Calculated properties

[DFT-LDA] CuNi5Te8 (I-4m2), neutral Ni vacancy (4-fold site), 28-atom cell: density of states N(E) averaged over approximately EF ± 0.4 eV = 0.630 states/eV per atom
[GGA-PBEsol] Ti5TaAl6 (#65), point defect Zr_Ti (next to 8 Al, 1 Ta and 3 Ti), 1 in 15: density of states N(E) averaged over approximately EF ± 0.4 eV = 0.786 states/eV per atom
[r2SCAN meta-GGA] La2Ni2AsP (#187), point defect V_Ni⁰ (next to 3 P), 24-atom cell: density of states N(E) averaged over approximately EF ± 0.4 eV = 0.482 states/eV per atom
[r²SCAN+rVV10] Ti6Ni7Al16 (#225), point defect Ni_Al⁰ (12-fold site), 29-atom cell: density of states N(E) averaged over approximately EF ± 0.4 eV = 0.432 states/eV per atom
[MS-PBEl] Ti6TaSiC4 (#187), point defect V_Ta⁰, 48-atom cell: density of states N(E) averaged over approximately EF ± 0.4 eV = 0.397 states/eV per atom
[r2SCAN meta-GGA] NbMnRuAl (#216): density of states N(E) averaged over approximately EF ± 0.4 eV = 0.696 states/eV per atom, electron spin polarization in an energy window around EF = -90.47 %, max. atomic spin moment ms = 1.218 μ_B
[rVV10] Hf4TaSe10 (#12), point defect H_i⁰, 30-atom cell: density of states N(E) averaged over approximately EF ± 0.4 eV = 0.224 states/eV per atom
[GGA-PBEsol] Sc2CuAl (#123): density of states N(E) averaged over approximately EF ± 0.4 eV = 0.730 states/eV per atom, VRH shear modulus G = 47.80 GPa, Young's modulus E in the Hill approximation = 121.5 GPa, elastic constant C11 = 128.6 GPa, elastic constant C12 = 60.56 GPa, elastic constant C13 = 74.68 GPa
[GGA-PBEsol] Zr4PtSi (#124), point defect Ta_Zr, 6.25% Ta: density of states N(E) averaged over approximately EF ± 0.4 eV = 0.960 states/eV per atom
[AM05] Ba2CuO3 (Immm), Zr substituting for Ba, 1 in 10: density of states N(E) averaged over approximately EF ± 0.4 eV = 0.195 states/eV per atom
[r2SCAN meta-GGA] Heusler Co2MnGa (Fm-3m), Au substituting for Mn, 1 in 8: density of states N(E) averaged over approximately EF ± 0.4 eV = 0.759 states/eV per atom, electron spin polarization in an energy window around EF = -9.55 %, max. atomic spin moment ms = 3.126 μ_B
[HISS] L12 NbRh3, point defect Cu_Rh, 16.7% Cu: density of states N(E) averaged over approximately EF ± 0.4 eV = 0.325 states/eV per atom
[r²SCAN+rVV10] TaSe3 (P21/m): density of states N(E) averaged over approximately EF ± 0.4 eV = 0.172 states/eV per atom
[r2SCAN meta-GGA] Nb5Te4 (#87), point defect Sc_Nb (7-fold site), 1 in 15: density of states N(E) averaged over approximately EF ± 0.4 eV = 0.436 states/eV per atom
[r2SCAN meta-GGA] VAu6Cu (#47), point defect v_Au⁰ (site 2 of 4), 32-atom cell: density of states N(E) averaged over approximately EF ± 0.4 eV = 0.528 states/eV per atom, net spin magnetic moment per cell = 0.000 μ_B, max. atomic spin moment ms = 2.748 μ_B
[GGA-PBEsol] CsCl-type CoSi (#221), point defect Li_Si, 1 in 16: density of states N(E) averaged over approximately EF ± 0.4 eV = 0.601 states/eV per atom, electron spin polarization in an energy window around EF = -31.89 %, net spin magnetic moment per cell = 9.159 μ_B, max. atomic spin moment ms = 0.611 μ_B
[r2SCAN meta-GGA] Mg3Pt12Ag (P4/mmm), Zn substituting for Mg (site 1 of 2), 1 in 6: density of states N(E) averaged over approximately EF ± 0.4 eV = 0.734 states/eV per atom
[r2SCAN meta-GGA] Ni4AuS8 (#216), point defect In_Au, 1 in 4: density of states N(E) averaged over approximately EF ± 0.4 eV = 0.556 states/eV per atom
[GGA-PBEsol] RhSn2 (#140), point defect Ir_Rh, 1 in 8: density of states N(E) averaged over approximately EF ± 0.4 eV = 0.371 states/eV per atom
[HSE06 hybrid DFT] Y3IrPdAgIn3 (#143), point defect V_In⁰, 27-atom cell: density of states N(E) averaged over approximately EF ± 0.4 eV = 0.445 states/eV per atom
[AM05] CaPt4Si2 (P42/mnm), neutral Pt vacancy, 28-atom cell: density of states N(E) averaged over approximately EF ± 0.4 eV = 0.400 states/eV per atom
[optPBE-vdW] ZrTi3Fe4 (#123): density of states N(E) averaged over approximately EF ± 0.4 eV = 0.562 states/eV per atom
[HSE03] Zr3TaSe8, point defect P_Se (site 4 of 4) in a sheet, 12.5% P: density of states N(E) averaged over approximately EF ± 0.4 eV = 0.101 states/eV per atom
[HSE06 hybrid DFT] Sc6PtBi2 (P31m), neutral Bi vacancy, 27-atom cell: density of states N(E) averaged over approximately EF ± 0.4 eV = 0.829 states/eV per atom
[HSE06 hybrid DFT] Sn5Ge9 (#8): density of states N(E) averaged over approximately EF ± 0.4 eV = 0.039 states/eV per atom
[vdW-DF3-opt2] NbW2 (#164), point defect V_W⁰ (next to 3 Nb and 5 W), 36-atom cell: density of states N(E) averaged over approximately EF ± 0.4 eV = 0.603 states/eV per atom
[DFT-LDA] Ti2ZnN MAX phase: density of states N(E) averaged over approximately EF ± 0.4 eV = 0.563 states/eV per atom
[OFR2] TaPd (P4/mmm), neutral Ta vacancy, 32-atom cell: density of states N(E) averaged over approximately EF ± 0.4 eV = 0.771 states/eV per atom
[r2SCAN meta-GGA] Zr3TaC2N2 (#166): density of states N(E) averaged over approximately EF ± 0.4 eV = 0.291 states/eV per atom
[r²SCAN+rVV10+SOC] Ni2AuSn4 (R-3m): density of states N(E) averaged over approximately EF ± 0.4 eV = 0.355 states/eV per atom
[r2SCAN meta-GGA] Mg2Ir5ZnB2 (#127), point defect Pd_Ir (14-fold site), 1 in 20: density of states N(E) averaged over approximately EF ± 0.4 eV = 0.315 states/eV per atom
[WC] La2Rh4Ge3Si (#115), point defect Ag_Rh (site 1 of 3), 1 in 16: density of states N(E) averaged over approximately EF ± 0.4 eV = 0.649 states/eV per atom